Calculated properties

At the HSE06 level, Cd on Ga's site next to Fe on Ga's site in wurtzite GaN (P63mc) (charge -1, spin 5/2, about Cs symmetry, nucleus: Ga with 4 N at 1.94 to 1.95 Å, 3.17 Å from the atom with the most spin, mean of 2 alike, the lower in isotropic coupling's size of 2 such) (remark: the isotropic part lacks core polarization) shows an A_iso(⁶⁹Ga) of 5.75 MHz and an anisotropic part (A∥ − a_iso)/2 of the ⁶⁹Ga hyperfine interaction of 0.83 MHz.

At the HSE06 level, a substitutional vanadium impurity at the gallium site in beta-gallium sesquioxide (charge +1, spin 1/2, on the Ga site with 6 O at a mean 2.00 Å, about Cs symmetry, nucleus: Ga with 6 O at 1.93 to 2.08 Å, 3.07 Å from the atom with the most spin, mean of 2 alike) (remark: the isotropic part lacks core polarization) shows an A_iso(⁶⁹Ga) of 77.4 MHz and an anisotropic part (A∥ − a_iso)/2 of the ⁶⁹Ga hyperfine interaction of 2.20 MHz.

According to DD-PBE0 on HSE06 geometries, a substitutional boron impurity at the gallium site paired with a substitutional oxygen impurity at the arsenic site (BGa–OAs) in gallium monoarsenide (GaAs) (charge 0, spin 1/2, about C3v symmetry, nucleus: Ga with 4 As at 2.44 to 2.49 Å, 3.9 Å from the atom with the most spin, mean of 6 alike) (remark: this charge is never the stable one; the isotropic part lacks core polarization) has an A_iso(⁶⁹Ga) of 48.2 MHz and an anisotropic part (A∥ − a_iso)/2 of the ⁶⁹Ga hyperfine interaction of 1.38 MHz.

At the r2SCAN on HSE06 geometries level, a substitutional zinc impurity at the gallium site paired with a substitutional zinc impurity at the gallium site (ZnGa–ZnGa) in gallium monophosphide (GaP) (charge -1, spin 1/2, about C2v symmetry, nucleus: Ga with 4 P at 2.34 to 2.37 Å, 4.5 Å from the atom with the most spin, mean of 4 alike) (remark: probably depends on the cell's size; the isotropic part lacks core polarization; in a test radical the isotropic part was over 25% off the all-electron value) shows an A_iso(⁶⁹Ga) of -16.3 MHz and an anisotropic part (A∥ − a_iso)/2 of the ⁶⁹Ga hyperfine interaction of -0.62 MHz.